Calculated properties

Calculations on Y3CuGe3 [C2/m, #12] with r²SCAN (remark: metallic, and in good metals electrons carry most of the heat) yield a bulk/shear modulus ratio of 1.48, a speed of sound (longitudinal) of 5.20 km s⁻¹, a shear-wave speed c_s of 3.10 km s⁻¹, an average acoustic velocity of 3.43 km s⁻¹, a T_D of 371 K and an amorphous limit of the lattice thermal conductivity of 0.84 W/(m K).
With r²SCAN, we obtain for Sc4SiSe2S [P2/m, #10] an electric field gradient (EFG) V_zz at silicon nuclei of -0.35 ×10²¹ V/m², an EFG asymmetry parameter η at the Si site of 0.84, an electric field gradient (EFG) V_zz at sulfur nuclei of -0.61 ×10²¹ V/m², an EFG asymmetry parameter η at the S site of 0.34, a magnitude of the S quadrupole coupling constant of 1.02 MHz and a maximum sulfur nuclear quadrupole resonance (NQR) frequency of 0.522 MHz.